DFT-r2SCAN predicts that CsAgPtF6 (P312) (remark: doubtful) has a me* of 3.61 mₑ.

DFT (LDA) gives Be₆CdHgTe₈ (beryllium cadmium mercury telluride) (F4̄3m) a me* of 0.14 mₑ.

DFT-HSE06 predicts that BaSrHf₂O₆ (barium strontium hafnium oxide) (R3m) (lattice fixed to that of BaSrTi₂O₆) has a me* of 0.41 mₑ.

DFT-HSE06 predicts that oxide argyrodite Li₆PO₅Br (under biaxial strain of +1% in the (001) plane) has a me* of 0.54 mₑ.

r2SCAN+D3(BJ) gives C₁₈H₁₆Cl₂N₄Pd (P1̄) (under 2 GPa) (remark: doubtful) a me* of 8.43 mₑ.

PBEsol+D3(BJ) predicts that C₄H₆Se₂ (Fdd2) has a me* of 1.21 mₑ.

r2SCAN+rVV10 gives Sn₃O₄ (tin oxide) (P2₁/c) (under uniaxial strain of -0.75% in the [001] direction) a me* of 0.52 mₑ.

DFT-HSE06 predicts that CsKTeSe (P3m1) (uniaxial ε_[112̄0] = +2.4%, ε⊥ = 0) has a me* of 0.36 mₑ.

HISS predicts that CO₂ (Pbcn) (under 2 GPa) has a me* of 0.73 mₑ.

DFT-r2SCAN predicts that Ag₄Cd₂SnGeS₈ (Pm) has a me* of 0.15 mₑ.

rVV10 gives C₄Cl₄S₃ (P1̄) a me* of 1.83 mₑ.

TM predicts that S (C2/c) (remark: doubtful) has a me* of 0.54 mₑ.

DFT-HSE06 gives NaIBr₂ (R3̄m) a me* of 0.43 mₑ.

TPSS predicts that NaLi₂Rh₃O₆ (sodium lithium rhodium oxide) (R3̄) has a me* of 0.78 mₑ.

DFT-r2SCAN gives Pb₃In₂O₅Se (P4/mmm) a me* of 0.20 mₑ.

rVV10 predicts that C14H10Br2 (P21/c) (at 0.5 GPa) has a me* of 2.62 mₑ.

DFT-PBEsol predicts that Zn₃WN₄ (zinc tungsten nitride) (I4̄2m) has a me* of 0.65 mₑ.

PBEsol+D3(BJ) predicts that C₄H₁₂F₄O₂Se₂Sn₂ (P1̄) (under 1.5 GPa) has a me* of 1.55 mₑ.

HISS predicts that KAgMnCl6 (P312) has a me* of 4.43 mₑ.

r2SCAN+D3(BJ) gives C14H10N4O4 (P-1) (-0.8% uniaxial strain along [100]) a me* of 3.66 mₑ.

BLYP predicts that RbLiPbF₆ (rubidium lithium lead fluoride) (P312) (lattice fixed to that of RbLiGeF₆) has a me* of 1.17 mₑ.

r2SCAN+D3(BJ) gives HfSnS4 (P-3m1) a me* of 0.65 mₑ.

MS-PBEl predicts that SbRhF6 (R-3) (remark: doubtful) has a me* of 0.68 mₑ.

DFT-r2SCAN gives K₅AgAs₂ (potassium silver arsenide) (R3̄m) (lattice fixed to that of Rb₅AgAs₂) a me* of 0.19 mₑ.

TASK predicts that C₆H₂B₂Cl₂O₄ (P1̄) (under 2 GPa) (remark: doubtful) has a me* of 2.01 mₑ.

DFT-r2SCAN gives LiCu₂TaSeS₃ (Imm2) a me* of 1.06 mₑ.

GAM predicts that FePSe (P21/c) has a me* of 2.16 mₑ.

LAK predicts that PbHg₂ZnTe₄ (lead mercury zinc telluride) (R3m) has a me* of 0.11 mₑ.

DFT-HSE06 predicts that Al2Se3S2 (Cm) (+2% uniaxial strain along [010]) has a me* of 0.62 mₑ.

rev-vdW-DF2 gives SnS₂O₈ (C2/m) (under 3 GPa) a me* of 0.70 mₑ.

DFT (LDA) predicts that In₃Ga₄AlP₈ (indium gallium aluminum phosphide) (Pm) (+6.75% [100]/[010] shear strain) has a me* of 0.11 mₑ.

DFT-r2SCAN predicts that Sc2TaNbO8 (P2) has a me* of 2.03 mₑ.